DFT results

crystal, space group, system, method, Bader charge of Be (in the lowest state) [e], magnetic moment of Be (in the lowest state) [μB], relaxation volume (in the lowest state) [Å³], shortest Be-Si distance (in the lowest state) [Å], shortest Be-Ni distance (in the lowest state) [Å]
NiSi, Pnma, "interstitial Be (Beᵢ) diffusion, short axis b, intermediate axis a, long axis c", r2SCAN, 1.57, 0, 8.2, 2.13, 2.15